First-principles data

With r2SCAN meta-GGA, we obtain for an O atom (bonded to 2 In and 1 Ga; 3.22 Å from the defect) at an O vacancy holding one H (charge -1; as H on metal; the missing O was bonded to 3 In and 1 Ga; nearest metals In at 2.1 Å, In at 2.2 Å, Ga at 2.5 Å, In at 2.7 Å and In at 3.6 Å) in a-In-Ga-O (cation ratio In:Ga = 3:1) (remark: not checked against measurements; a learned potential made the glass; it may ionize in a larger cell; metals trap two of the electrons, and in HSE06 such forms are almost never as stable as charge +1; without the cell's charged background, about 0.2 eV higher per unit of positive charge; with the core hole its sign may differ) an initial-state O 1s core-level shift (CLS) from the mean O binding energy in the defect-free film of -0.13 eV and an O 1s binding energy shift in the initial-state approximation, relative to the same atom without the defect of 0.02 eV.